Calculations on a two-dimensional structure of Hf$_{2}$ZrS$_{4}$Te$_{2}$ (No. 12) (2 monolayers) with r2SCAN+D3(BJ) yield a hole effective mass m$_{h}$* harmonically averaged over directions of 0.245 m₀.

Calculations on a two-dimensional structure of Sb$_{4}$S$_{3}$Te$_{3}$ (No. 8) (1 layer thick) with r²SCAN yield a computed electronic band gap of 1.04 eV.

With rev-vdW-DF2, we obtain for Bi substituting for Te (next to 3 Sb) in ScGe2SbTe5 (P3m1) (20% Bi) a lattice constant a of 4.180 Å, a c lattice constant of 17.53 Å, a mean dopant-site bond length (CN = 3) of 2.963 Å and a ΔV/V (per-atom volumes) of 0.976 %.

With r²SCAN, we obtain for AgAl$_{3}$(11-20) surface (No. 187) (13.0 Å thin film) (remark: doubtful) a mean density of states in a window of roughly ±0.2 eV centred on E$_{F}$ of 0.455 states/eV per atom.

Calculations on monoclinic magnesium tungstate(001) surface (4.9 Å thin film) with PET-MAD-S 1.6 (machine-learned potential) yield an E$_{surf}$ of 0.93 J/m^2.

With PBEsol, we obtain for 3C-silicon carbide(110) surface (No. 216) (slab thickness 6.2 Å, H-passivated) a CBM depth below vacuum of 2.82 eV.

Calculations on Al$_{4}$PAs$_{2}$Sb(11-20) surface (No. 160) (4.1 Å thin film) with revTPSS yield a VBM depth below vacuum of 5.65 eV.

Calculations on rocksalt tin selenide(001) surface (No. 225) (17.8 Å thin film) with PBEsol yield a ⟨d$_{NN}$⟩ of 2.797 Å, a separation of the film's two opposite outermost atomic planes of 14.78 Å and a separation of the closest pair of atoms of 2.762 Å.

Calculations on SrZrO$_{2}$(11-20) surface (No. 160) (5.4 Å thin film) with MACE-MPA-0 (machine-learned potential) yield an E$_{surf}$ of 0.46 J/m^2.

Calculations on a sheet of Sn3GeS4Se4 with PBEsol yield a formation energy per atom of -0.30 eV per atom.

With r2SCAN+rVV10, we obtain for an atomically thin sheet of GeBiSbTe₄ (No. 160) (number of layers: 2) (remark: doubtful) a CBM depth below vacuum of 4.27 eV.

With PBE, we obtain for a (100) thin film of platinum silicide (PtSi) (~11 Å thick, outermost Si replaced by Ge) a mean density of states in a window of roughly ±0.2 eV centred on E$_{F}$ of 0.312 states/eV per atom.